DFT results

| Formula | Space group | Method | Lowest zone-centre optic mode frequency (negative when imaginary) [1/cm] | Direction-averaged optical dielectric constant | Long-wavelength refractive index n_∞ averaged over polarisation directions |
|---|---|---|---|---|---|
| tetragonal KIn₂ClBr₂ | I4/mmm | PBEsol | 14.74 | 5.348 | 2.313 |